Computed values

the gas-phase reaction W(NtBu)2(OH)2 → W(NtBu)2(OH) + OH was studied in ωB97M-V//PBE0-D3(BJ) (remark: not checked against measurements), where its bond strength as the dissociation enthalpy at T = 298 K equals 463.1 kJ/mol, its Gibbs free energy of reaction at 298 K and 1 bar equals 410 kJ/mol, its Gibbs free energy of reaction at 500 K and 1 bar equals 375 kJ/mol and its Gibbs free energy of reaction at 700 K and 1 bar equals 340 kJ/mol.

Within r2SCAN, an O atom (bonded to 1 In and 2 Ga at 1.84 to 2.20 Å) in amorphous oxide with a metal composition of In:Ga:Zn = 1:1:2 (sample 5, generated by quenching, no defect introduced) (remark: such values missed their lab check; a learned potential made the glass) is found to have a nuclear quadrupole coupling constant C_Q of ¹⁷O of 5.12 MHz and an EFG asymmetry parameter η of 0.53.

a single Ru adatom on W(110) with Au in a quarter of its top layer was studied in transition-state theory on RPBE with r2SCAN+rVV10's prefactor (remark: not checked against measurements; the adatom is metastable, as it's lower once it enters or rearranges the surface; the added element's arrangement is assumed; the prefactor is assumed, and may be tenfold off), where its rate constant k$_{ex}$(25 °C) per path for exchange with a surface atom equals 0.18 s⁻¹, its rate constant k$_{ex}$(100 °C) per path for exchange with a surface atom equals 83 s⁻¹, its rate constant k$_{ex}$(250 °C) per path for exchange with a surface atom equals 88000 s⁻¹ and its rate constant k$_{ex}$(400 °C) per path for exchange with a surface atom equals 4.2e+06 s⁻¹.

Within detailed balance with unit sticking on optB88-vdW//rev-vdW-DF2, SiH3OC(CH3)(CHC(CH3)(O)) adsorbed on Pt(111) (remark: the same calculation in rev-vdW-DF2 missed its lab check on binding energies; a lower, chelated state may have been missed) is found to have a log10 k$_{des}$(200 °C) in s⁻¹ of 4.7, a log10 k$_{des}$(300 °C) in s⁻¹ of 7.0 and a log10 k$_{des}$(400 °C) in s⁻¹ of 8.5.

Within scalar-relativistic Hartree-Fock, an isolated system of one neutral copper atom and one neutral lead atom (lowest-energy electronic solution found, vs. two non-interacting atoms) (remark: not checked against measurements; lacks spin-orbit coupling, which matters here) is found to have a potential energy of interaction with the atoms 1 Å apart of 202.8 eV, a potential energy of interaction with the atoms 1.1 Å apart of 128.3 eV, a potential energy of interaction with the atoms 1.2 Å apart of 80.92 eV, a potential energy of interaction with the atoms 1.3 Å apart of 51.47 eV, a potential energy of interaction with the atoms 1.4 Å apart of 32.97 eV and a potential energy of interaction with the atoms 1.5 Å apart of 21.20 eV.

Ir(CH$_{3}$NC(CH$_{3}$)NCH$_{2}$)(CO)$_{2}$* → Ir(CO)$_{2}$* + CH$_{3}$NC(CH$_{3}$)NCH$_{2}$* on the Al/Ir-terminated IrAl(110) surface was studied in r2SCAN+rVV10//rev-vdW-DF2 (remark: the same calculation in rev-vdW-DF2 missed its lab check), where its activation barrier relative to the adsorbed reactant equals 0.56 eV.

Within transition-state theory on optB88-vdW//r2SCAN+rVV10 (no better than guessing on published processes), the initial uptake of tricarbonyl(2,3-dimethylbutadiene)ruthenium after the inhibitor butanal (100 Pa; a full layer wherever it stays) on bare Ru(0001) versus methylated amorphous SiO2 (a model of SiOCH), with 2.8 Si-CH3 and 1.4 OH per nm² (precursor at 10 Pa) (remark: r2SCAN+rVV10 missed its lab check on sticking probabilities; first steps on ideal surfaces, not a film's selectivity; one patch of a glass that a learned potential made; the slab may have a lower form; this approach missed its lab check on selectivity; uptake on Ru(0001) may be too high; uptake on SiOCH may be too low) is found to have a log10(R_Ru(0001)/R_SiOCH) for uptake at 150 °C of -3.2.

RuCp2 adsorbed on hydroxylated monoclinic HfO2(001), with 7.6 bridging OH per nm² (molecular adsorbate, areal density 0.95 nm⁻²) was studied in r2SCAN+rVV10, where its surface preparation energy (distortion to the adsorption geometry) equals 0.07 eV, its molecular deformation energy on adsorption equals 0.05 eV, its E$_{int}$ between the deformed adsorbate and surface equals -0.86 eV and its E$_{ads}$,nl (nonlocal dispersion part of the adsorption energy) equals -0.50 eV.

A Si-for-Hf substitution (SiHf) in monoclinic HZO (HfZrO$_{4}$) (Pc) (polar orthorhombic phase, Hf and Zr in alternate (001) planes, charge -1, spin 1/2, about C1 symmetry, nucleus: O with 1 Si at 1.67 Å, 1 Hf at 2.17 Å and 1 Zr at 2.24 Å, 1.67 Å from the atom with the most spin) was studied in DD-PBE0 on HSE06 geometries (remark: the sign means little, as η is near 1), where its oxygen-17 quadrupole coupling constant (QCC) equals -3.13 MHz.

An O atom (bonded to 1 In, 1 Ga and 1 Zn; 2.90 Å from the defect) at interstitial H (charge +1; as a hydroxyl; nearest metals Zn at 2.6 Å, In at 2.6 Å, In at 2.7 Å, Zn at 2.9 Å and Zn at 3.1 Å) in low-density a-InGaZnO$_{4}$ model with ρ = 5.24 g·cm⁻³ was studied in r2SCAN (remark: such values missed their lab check; a learned potential made the glass), where its nuclear quadrupole coupling constant C_Q of ¹⁷O equals 5.27 MHz and its EFG asymmetry parameter η equals 0.22.

Within r2SCAN+rVV10//rev-vdW-DF2, the ring-opening step cyclo[CCCH(O)CHCHCH]* -> CCHCHCHCH(C)O* on the Ru(10-11) surface (remark: not checked against measurements) is found to have a ΔE of reaction with adsorbates at infinite separation of -0.34 eV.

Within r2SCAN+rVV10, the etch step (*Si)3Si(CH3) + HF(g) + H2O(g) → (*Si)2SiF(CH3) + *SiH + H2O(g) (HF breaking the Si-Si back bond, with H2O as the proton's relay) on CH$_{3}$-terminated Si(111) (one CH$_{3}$ per top-layer Si) (1.15 nm² supercell) is found to have a ν$_{imag}$(TS) (lower bound) of 1162 cm-1.

Within r2SCAN+rVV10, Gd-substituted AlN in the layered hexagonal phase, kept flat, with Gd at 8.33% cation-site occupancy (Al$_{44}$Gd$_{4}$N$_{48}$ SQS supercell, one configuration, coherent with wurtzite (0001) at +3% biaxial strain) (remark: not checked against measurements) is found to have an a of 3.264 Å and a c of 4.390 Å.

a peroxo defect of charge +2 arising from hole self-trapping in noncrystalline In-Zn oxide (In:Zn molar ratio 1:2) (on atoms up to a few Å from a valence-band-edge O atom initially bound to Zn (1.87 Å), Zn (1.90 Å) and Zn (1.92 Å)) was studied in DD-PBE0 (remark: a learned potential made the glass; not checked against measurements, and a related check on crystals missed; one site in one model), where its (2+/0) CTL below the CBM equals 1.53 eV and its (2+/0) CTL above the VBM equals 1.20 eV.

Within transition-state theory on r2SCAN+rVV10, the reaction Zr(NMe2)4 → Zr(NMe2)3* + NMe2* (Zr(NMe2)4 = tetrakis(dimethylamido)zirconium) at a full inhibitor layer of bis(dimethylamino)dimethylsilane (bound by SiMe2(NMe2)2 + H* → SiC4H12N* + C2H7N; 2.3 per nm²) on hydroxylated m-ZrO$_{2}$(-111), bridging OH coverage 4.5 nm⁻² (1.33 nm² periodic slab, gas held at 10 Pa) (remark: not checked against measurements; from a constrained structure, not a true saddle; the final products' energy is unknown; the reference layer relaxed to a lower form; with estimated vibrations) is found to have a base-10 logarithm of the per-site net rate in s⁻¹ at 150 °C, assuming no competing reactions of -64.6, a base-10 logarithm of the per-site net rate in s⁻¹ at 250 °C, assuming no competing reactions of -53.8 and a base-10 logarithm of the per-site net rate in s⁻¹ at 350 °C, assuming no competing reactions of -46.5.

A Ru-for-Mo substitution (RuMo) in hexagonal molybdenum monocarbide (MoC) (P-6m2) was studied in r2SCAN (remark: not checked against measurements), where its E$_{sol}$(Ru), μ_Ru = E$_{bulk}$(Ru), μ_Mo = E$_{bulk}$(Mo) equals 0.97 eV.

Within r2SCAN on r2SCAN+rVV10 geometries, 2H-WS2 (P63/mmc) with Br on 1.56% of the S sites (5.7×10²⁰ cm⁻³) (bulk layered crystal, periodic array of neutral dopants, at the undoped r2SCAN+rVV10 lattice, no spin-orbit coupling) (remark: not checked against measurements) is found to have a VBM shift upon doping, with host-core alignment of -0.022 eV, a band-unfolding weight of the VBM state of 99 %, a fraction of the valence band edge state on bromine of 0.2 %, a VBM spin splitting (minority − majority) of 0.003 eV, a ΔE$_{C}$ on doping (host-core aligned) of -0.095 eV and a band-unfolding weight of the CBM state of 84 %.

An In atom (bonded to 5 O at 2.08 to 2.20 Å) in amorphous oxide with a metal composition of In:Ga:Zn = 2:1:1 (sample 6, generated by quenching, no defect introduced) was studied in HSE06 on r2SCAN geometries (remark: such values missed their lab check, which had only other elements; a learned potential made the glass), where its ¹¹⁵In NQCC (C_Q) equals 77 MHz.

the polar Pca2₁ phase of Hf$_{0.5}$Zr$_{0.5}$O$_{2}$ with 6.25 cat.% Al and 6.25 cat.% Ta (relaxed lattice parameters and positions (zero stress), one Hf$_{14}$Zr$_{14}$Al$_{2}$Ta$_{2}$O$_{64}$ SQS, no configurational averaging) was studied in PBEsol (remark: not checked against measurements), where its average high-frequency dielectric constant ε$_{∞}$ equals 5.30.

Within a collision-limit estimate on ωB97M-V//PBE0-D3(BJ), the gas-phase reaction BMe2(Me-amd) → BMe2 + Me-amd (Me-amd: N,N'-dimethylacetamidinato) (remark: not checked against measurements) is found to have a log10 of the upper limit to the high-pressure-limit rate constant (s⁻¹) at 200 °C of -35.0, a log10 of the upper limit to the high-pressure-limit rate constant (s⁻¹) at 300 °C of -25.4 and a log10 of the upper limit to the high-pressure-limit rate constant (s⁻¹) at 400 °C of -18.6.

Within r2SCAN-D4//ωB97X-D3(BJ), the electron-induced dipolar dissociation of gaseous InH$_{2}$(NH$_{2}$) into InH$_{2}$⁺ and NH$_{2}$⁻ (remark: not checked against measurements) is found to have a thermochemical threshold E$_{th}$(0 K) of 9.34 eV.

AlMe2(OiPr) adsorbed on Ir(111), with a quarter layer of O in fcc hollows (2×2) (molecular adsorbate, areal density 0.98 nm⁻²) was studied in r2SCAN+rVV10 (remark: at best metastable, as a reacted form is lower in r2SCAN+rVV10), where its Bader net charge on the adsorbed molecule or its fragments equals 0.27 e and its ΔΦ equals -0.45 eV.

Within scalar-relativistic r2SCAN, an isolated system of one neutral palladium atom and one neutral gold atom (lowest unrestricted SCF solution located) (remark: spin-contaminated, so the true ground state's may differ) is found to have a net unpaired electron count at an internuclear distance of 0.45 Å of 1, a net unpaired electron count at an internuclear distance of 0.5 Å of 1 and a net unpaired electron count at an internuclear distance of 1.3 Å of 1.

Within LAK, O interstitial in a TaN(001)/monoclinic HfO$_{2}$(001)/TaN(001) stack (defect in the m-HfO$_{2}$ layer, 7.5 Å away from the electrode's terminating plane at interface 1, at a density of 7.5 × 10¹³ cm⁻²) (remark: one site in one model; the defect moves or rebonds away from this site; only one void was searched; not checked against measurements) is found to have a formation energy with E$_{F}$ at the electrode Fermi level, relative to O$_{2}$ molecules of -6.27 eV.